Calculations on La2BC3 in Amm2 with DFT (r2SCAN) yield a mean distance from B to its nearest neighbour of 1.390 Å.